## amorphous Ga-Zn oxide (Ga:Zn = 1:5), Zn atom (bonded to 3 O; to 4 O without the defect; 1.78 Å from the defect) at an O vacancy (charge 0; the missing O was bonded to 1 Ga and 2 Zn; nearest metals Ga at 1.5 Å, Zn at 1.5 Å, Zn at 1.8 Å, Ga at 3.1 Å and Zn at 3.2 Å)
r²SCAN results
remark: not checked against measurements; a learned potential made the glass; with the core hole its sign may differ
initial-state zinc 1s core-electron binding energy minus its mean value in the film without defects: 0.68 eV
initial-state zinc 1s core-electron binding energy minus that of the same atom without the defect: 1.00 eV

## amorphous Ga-Zn-O with Ga:Zn = 1:1, Zn atom (bonded to 3 O; to 4 O without the defect; 1.78 Å from the defect) at an O vacancy (charge 0; the missing O was bonded to 1 Ga and 3 Zn; nearest metals Zn at 1.6 Å, Ga at 1.6 Å, Zn at 1.8 Å, Ga at 3.0 Å and Zn at 3.0 Å)
r²SCAN results
remark: not checked against measurements; a learned potential made the glass; with the core hole its sign may differ
initial-state zinc 1s core-electron binding energy minus its mean value in the film without defects: 0.60 eV
initial-state zinc 1s core-electron binding energy minus that of the same atom without the defect: 0.58 eV

## amorphous In-Ga-Zn oxide (In:Ga:Zn = 5:1:6), Zn atom (bonded to 4 O; 3.48 Å from the defect) at interstitial H (charge -1; as H on metal; nearest metals Zn at 1.7 Å, In at 1.9 Å, Zn at 2.2 Å, Zn at 3.3 Å and Zn at 3.3 Å)
r²SCAN results
remark: not checked against measurements; a learned potential made the glass; usually not the lowest form at this charge; without the cell's charged background, about 0.2 eV higher per unit of positive charge; with the core hole its sign may differ
initial-state zinc 1s core-electron binding energy minus its mean value in the film without defects: -0.03 eV
initial-state zinc 1s core-electron binding energy minus that of the same atom without the defect: -0.23 eV

## amorphous 1:3:6 indium-gallium-zinc oxide, Zn atom (bonded to 4 O; 3.45 Å from the defect) at an O vacancy holding one H (charge -1; as H on metal; the missing O was bonded to 2 Ga and 1 Zn; nearest metals Ga at 1.7 Å, Zn at 1.9 Å, Ga at 2.5 Å, Zn at 3.2 Å and Ga at 3.3 Å)
r²SCAN results
remark: not checked against measurements; a learned potential made the glass; it may ionize in a larger cell; metals trap two of the electrons, and in HSE06 such forms are almost never as stable as charge +1; without the cell's charged background, about 0.2 eV higher per unit of positive charge; with the core hole its sign may differ
initial-state zinc 1s core-electron binding energy minus its mean value in the film without defects: -0.34 eV
initial-state zinc 1s core-electron binding energy minus that of the same atom without the defect: -0.05 eV

## amorphous In-Zn-O with In:Zn = 1:1, Zn atom (bonded to 4 O; 2.97 Å from the defect) at an O vacancy with one H 4.6 Å away (charge -1; as H on metal; the missing O was bonded to 3 In and 1 Zn; the metals nearest to the vacant site are In at 1.7 Å, In at 2.3 Å, In at 2.5 Å, In at 2.5 Å and Zn at 3.5 Å)
r²SCAN results
remark: not checked against measurements; a learned potential made the glass; it may ionize in a larger cell; metals trap two of the electrons, and in HSE06 such forms are almost never as stable as charge +1; without the cell's charged background, about 0.2 eV higher per unit of positive charge; with the core hole its sign may differ
initial-state zinc 1s core-electron binding energy minus its mean value in the film without defects: -0.20 eV
initial-state zinc 1s core-electron binding energy minus that of the same atom without the defect: 0.07 eV

## amorphous 1:2:1 indium-gallium-zinc oxide, Zn atom (bonded to 4 O; 3.44 Å from the defect) (the lower in shift of 2 such) at interstitial H (charge -1; as H on metal; nearest metals Ga at 1.6 Å, In at 2.1 Å, Zn at 2.9 Å, Zn at 3.4 Å and Zn at 3.4 Å)
r²SCAN results
remark: not checked against measurements; a learned potential made the glass; usually not the lowest form at this charge; includes a lasting rearrangement of the glass; without the cell's charged background, about 0.2 eV higher per unit of positive charge; with the core hole its sign may differ
initial-state zinc 1s core-electron binding energy minus its mean value in the film without defects: -0.22 eV
initial-state zinc 1s core-electron binding energy minus that of the same atom without the defect: -0.22 eV

## amorphous In-Zn-O with In:Zn = 1:5, Zn atom (bonded to 5 O; 3.67 Å from the defect) at an O vacancy (charge +2; the missing O was bonded to 1 In and 3 Zn; nearest metals Zn at 2.4 Å, Zn at 2.5 Å, Zn at 2.7 Å, Zn at 3.1 Å and In at 3.1 Å)
r²SCAN results
remark: not checked against measurements; a learned potential made the glass; includes a lasting rearrangement of the glass; without the cell's charged background, about 0.2 eV higher per unit of positive charge; with the core hole its sign may differ
initial-state zinc 1s core-electron binding energy minus its mean value in the film without defects: -0.18 eV
initial-state zinc 1s core-electron binding energy minus that of the same atom without the defect: 0.19 eV

## amorphous 2:1:3 indium-gallium-zinc oxide, Zn atom (neighbours O at 1.93, 1.94, 1.98 and 2.43 Å; nearest metal Zn at 2.92 Å; 3.85 Å from the defect) at an O vacancy (charge +2; the missing O was bonded to 3 In and 1 Zn; nearest metals Zn at 2.1 Å, In at 2.2 Å, In at 2.4 Å, In at 2.6 Å and In at 3.5 Å)
r²SCAN results
remark: not checked against measurements; a learned potential made the glass; includes a lasting rearrangement of the glass; without the cell's charged background, about 0.2 eV higher per unit of positive charge; with the core hole its sign may differ
initial-state zinc 1s core-electron binding energy minus its mean value in the film without defects: 0.48 eV
initial-state zinc 1s core-electron binding energy minus that of the same atom without the defect: 0.55 eV

## amorphous Ga-Zn-O with Ga:Zn = 2:1, Zn atom (bonded to 4 O; to 5 O without the defect; 2.32 Å from the defect) at an O vacancy (charge +2; the missing O was bonded to 2 Ga and 1 Zn; nearest metals Ga at 1.8 Å, Zn at 2.3 Å, Ga at 2.4 Å, Ga at 3.1 Å and Ga at 3.1 Å)
r²SCAN results
remark: not checked against measurements; a learned potential made the glass; without the cell's charged background, about 0.2 eV higher per unit of positive charge; with the core hole its sign may differ
initial-state zinc 1s core-electron binding energy minus its mean value in the film without defects: -0.18 eV
initial-state zinc 1s core-electron binding energy minus that of the same atom without the defect: 0.49 eV

## amorphous Ga-Zn-O with Ga:Zn = 1:2, Zn atom (bonded to 4 O; 2.87 Å from the defect) at interstitial H (charge +1; as a hydroxyl; nearest metals Zn at 2.4 Å, Zn at 2.4 Å, Zn at 2.4 Å, Ga at 2.6 Å and Zn at 2.8 Å)
r²SCAN results
remark: not checked against measurements; a learned potential made the glass; includes a lasting rearrangement of the glass; without the cell's charged background, about 0.2 eV higher per unit of positive charge; with the core hole its sign may differ
initial-state zinc 1s core-electron binding energy minus its mean value in the film without defects: -0.65 eV
initial-state zinc 1s core-electron binding energy minus that of the same atom without the defect: -0.24 eV

## amorphous In-Zn oxide (In:Zn = 1:2), Zn atom (bonded to 4 O; 3.95 Å from the defect) at an O vacancy with one H 3.9 Å away (charge -1; as H on metal; the missing O was bonded to 1 In and 3 Zn; the metals nearest to the vacant site are In at 1.7 Å, Zn at 1.8 Å, In at 2.4 Å, In at 2.5 Å and Zn at 3.2 Å)
r²SCAN results
remark: not checked against measurements; a learned potential made the glass; it may ionize in a larger cell; metals trap two of the electrons, and in HSE06 such forms are almost never as stable as charge +1; includes a lasting rearrangement of the glass; without the cell's charged background, about 0.2 eV higher per unit of positive charge; with the core hole its sign may differ
initial-state zinc 1s core-electron binding energy minus its mean value in the film without defects: 0.00 eV
initial-state zinc 1s core-electron binding energy minus that of the same atom without the defect: -0.07 eV

## amorphous In-Ga-Zn oxide (In:Ga:Zn = 2:3:1), Zn atom (bonded to 3 O; to 4 O without the defect; 2.53 Å from the defect) at an O vacancy with one H 3.4 Å away (charge -1; as H on metal; the missing O was bonded to 2 In, 1 Ga and 1 Zn; the metals nearest to the vacant site are In at 1.5 Å, In at 1.8 Å, In at 2.6 Å, In at 2.8 Å and Ga at 3.4 Å)
r²SCAN results
remark: not checked against measurements; a learned potential made the glass; metals trap two of the electrons, and in HSE06 such forms are almost never as stable as charge +1; without the cell's charged background, about 0.2 eV higher per unit of positive charge; with the core hole its sign may differ
initial-state zinc 1s core-electron binding energy minus its mean value in the film without defects: 0.47 eV
initial-state zinc 1s core-electron binding energy minus that of the same atom without the defect: 0.19 eV